Calculated properties

At the r2SCAN meta-GGA level, SrPt3Rh4O12 in Im-3 shows an abs. cross section per particle volume (small sphere in water, 400–700 nm) of 13 μm²/μm³ and an abs. cross section per particle volume (small sphere in water, 700–1350 nm) of 8.5 μm²/μm³.